| crystal | space group | theory | average plasma frequency [eV] |
|---|---|---|---|
| Y2Tl2N | P-3m1 | r²SCAN+rVV10, from the Fermi surface | 4.11 |
| Cu3Te12Zr5 | P2/m, monoclinic | r²SCAN, from the Fermi surface | 1.57 |
| Re2CuAl2 | I4/mmm | r²SCAN+rVV10, from the Fermi surface | 3.93 |
| CaHPbTl5 | P4/nmm, tetragonal | r²SCAN+rVV10, from the Fermi surface | 4.76 |
| Ru2TeY2 | R-3m, rhombohedral | r²SCAN, from the Fermi surface | 3.14 |
| LiNiRuGe | Pnma | r²SCAN, from the Fermi surface | 4.47 |
| CI5Y4 | C2/m, monoclinic | r²SCAN+rVV10, from the Fermi surface | 1.62 |
| IRu2Y2 | P63/mmc, hexagonal | r²SCAN+rVV10, from the Fermi surface | 2.71 |
| Br2Si3Th3 | C2/m, monoclinic | r²SCAN+rVV10, from the Fermi surface | 2.31 |
| Y3C4Cl2 | C2/m | r²SCAN+rVV10, from the Fermi surface | 3.59 |
| epsilon-Fe3Ge | - | r²SCAN, from the Fermi surface | 4.88 |
| Al4LuNi | Cmcm, orthorhombic | r²SCAN, from the Fermi surface | 4.49 |